Calculated properties

compound & space group & theory & intrinsic resistivity at 300 K [μΩ-cm] \\
\hline
trigonal Mo$_2$Ta$_3$Nb$_4$ & P-3m1 & PBEsol & 15.6 \\